Computed values

With PBEsol (partly with r²SCAN force constants) + T-matrix and Boltzmann transport, we obtain for Fe(Ga) in alpha-Ga₂O₃ (charge +2, 3 unpaired electrons, no free-carrier scattering, averaged over directions) (remark: the same calculation in r2SCAN missed its lab check on dopants that give free carriers; the defect's scattering is probably a little low; leaves out scattering by the defect's spin or reorientation) a threshold defect concentration (lowering the lattice thermal conductivity at 300 K by 10%) of 1.1e+20 cm⁻³.
Calculations on Cr on Zn's site in wurtzite ZnO (P63mc) (charge +1, 3 unpaired electrons, no free-carrier scattering, averaged over directions) with HSE06 (partly with r²SCAN force constants) + T-matrix and Boltzmann transport (remark: the same calculation in r2SCAN missed its lab check on dopants that give free carriers; the defect's scattering is probably a little low; leaves out scattering by the defect's spin or reorientation) yield a threshold defect concentration (lowering the lattice thermal conductivity at 300 K by 10%) of 2e+19 cm⁻³ and a threshold defect concentration (lowering the lattice thermal conductivity at 300 K by 50%) of 3e+20 cm⁻³.
With r²SCAN + T-matrix and Boltzmann transport, we obtain for Fe(B) in c-BN (charge -1, 4 unpaired electrons, no free-carrier scattering) (remark: this method missed its lab check on dopants that give free carriers; the defect's scattering is probably a little low; leaves out scattering by the defect's spin or reorientation) a threshold defect concentration (lowering the lattice thermal conductivity at 300 K by 10%) of 3.4e+18 cm⁻³ and a threshold defect concentration (lowering the lattice thermal conductivity at 300 K by 50%) of 6e+19 cm⁻³.
With r²SCAN + T-matrix and Boltzmann transport, we obtain for V on Si's site in beta-Si3N4 (P63/m) (charge +1, no free-carrier scattering, averaged over directions) (remark: this method missed its lab check on dopants that give free carriers; the defect's scattering is probably a little low; this method makes the pure crystal's conductivity far too high; a defect's relative effect may be much too large) a threshold defect concentration (lowering the lattice thermal conductivity at 300 K by 10%) of 1.1e+19 cm⁻³ and a threshold defect concentration (lowering the lattice thermal conductivity at 300 K by 50%) of 1.7e+20 cm⁻³.
With HSE06 (partly with r²SCAN force constants) + T-matrix and Boltzmann transport, we obtain for Siᵢ in c-In₂O₃ (charge +4, no free-carrier scattering) (remark: the same calculation in r2SCAN missed its lab check on dopants that give free carriers; the defect's scattering is probably a little low) a threshold defect concentration (lowering the lattice thermal conductivity at 300 K by 10%) of 1.3e+19 cm⁻³ and a threshold defect concentration (lowering the lattice thermal conductivity at 300 K by 50%) of 2.3e+20 cm⁻³.
Calculations on interstitial Co in 4H-SiC (P63mc) (4H polytype, charge +1, 2 unpaired electrons, no free-carrier scattering, averaged over directions) with PBEsol (partly with r²SCAN force constants) + T-matrix and Boltzmann transport (remark: the same calculation in r2SCAN missed its lab check on dopants that give free carriers; the defect's scattering is probably a little low; leaves out scattering by the defect's spin or reorientation) yield a threshold defect concentration (lowering the lattice thermal conductivity at 300 K by 10%) of 2.6e+18 cm⁻³ and a threshold defect concentration (lowering the lattice thermal conductivity at 300 K by 50%) of 5.9e+19 cm⁻³.
With r²SCAN + T-matrix and Boltzmann transport, we obtain for Feᵢ in Ge (neutral, 2 unpaired electrons) (remark: this method missed its lab check; leaves out scattering by the defect's spin or reorientation; sensitive to a small gap between the defect's levels) a threshold defect concentration (lowering the lattice thermal conductivity at 300 K by 10%) of 1.9e+19 cm⁻³ and a threshold defect concentration (lowering the lattice thermal conductivity at 300 K by 50%) of 3.6e+20 cm⁻³.
Calculations on Ir(Si) in zinc-blende GeSi (#216) (ordered model, charge +1, no free-carrier scattering) with PBEsol (partly with r²SCAN force constants) + T-matrix and Boltzmann transport (remark: the same calculation in r2SCAN missed its lab check on dopants that give free carriers; from a small supercell, whose images affect the defect strongly; the real, disordered material conducts heat much less well) yield a threshold defect concentration (lowering the lattice thermal conductivity at 300 K by 10%) of 8.1e+17 cm⁻³ and a threshold defect concentration (lowering the lattice thermal conductivity at 300 K by 50%) of 3.1e+19 cm⁻³.
Calculations on Hᵢ in rutile GeO₂ (charge +1, no free-carrier scattering, averaged over directions) with r²SCAN + T-matrix and Boltzmann transport (remark: this method missed its lab check on dopants that give free carriers; the defect's scattering is probably a little low) yield a threshold defect concentration (lowering the lattice thermal conductivity at 300 K by 10%) of 1.2e+20 cm⁻³.
With PBEsol (partly with r²SCAN force constants) + T-matrix and Boltzmann transport, we obtain for Cr(In) in InP (neutral, 3 unpaired electrons) (remark: the same calculation in r2SCAN missed its lab check; leaves out scattering by the defect's spin or reorientation; rough, as its electronic state depends on the k-points; sensitive to a small gap between the defect's levels) a threshold defect concentration (lowering the lattice thermal conductivity at 300 K by 10%) of 1e+18 cm⁻³ and a threshold defect concentration (lowering the lattice thermal conductivity at 300 K by 50%) of 1.6e+19 cm⁻³.
Calculations on Ta(Ga) in GaAs (charge +2, no free-carrier scattering) with PBEsol (partly with r²SCAN force constants) + T-matrix and Boltzmann transport (remark: the same calculation in r2SCAN missed its lab check on dopants that give free carriers; the defect's scattering is probably a little low; from a small supercell, whose images affect the defect strongly) yield a threshold defect concentration (lowering the lattice thermal conductivity at 300 K by 10%) of 5e+18 cm⁻³ and a threshold defect concentration (lowering the lattice thermal conductivity at 300 K by 50%) of 8.7e+19 cm⁻³.
Calculations on Fe(Zr) in m-ZrO₂ (charge -1, 5 unpaired electrons, no free-carrier scattering, averaged over directions) with HSE06 (partly with r²SCAN force constants) + T-matrix and Boltzmann transport (remark: the same calculation in r2SCAN missed its lab check on dopants that give free carriers; the defect's scattering is probably a little low; leaves out scattering by the defect's spin or reorientation; the host's anharmonic force constants fit less well than usual) yield a threshold defect concentration (lowering the lattice thermal conductivity at 300 K by 10%) of 6.6e+19 cm⁻³.